Simulation summary

Q: What does DFT (r2SCAN) give for the (110) surface of Al12Ga4SiAs15 in I-43m, No. 217 (remark: on the Ga2Al2SiAs3 side of (110), N next to Al, H to Si)?
A: The NH3 dissociation barrier relative to the adsorbed molecule at the r2SCAN level is 0.97 eV, the r2SCAN transition-state energy for NH3 dissociation is -0.59 eV and the r2SCAN dissociative adsorption energy of NH3 (adjacent fragments) is -1.23 eV.